Simulation summary

Tb5NiSb9 in P4/n by DFT-PBE -> lattice constant a 9.156 Å, lattice constant c 9.575 Å
orthorhombic CuAl2O2S2 in Imma by SevenNet-l3i5 (machine-learned potential) -> formation energy -1.4 eV per atom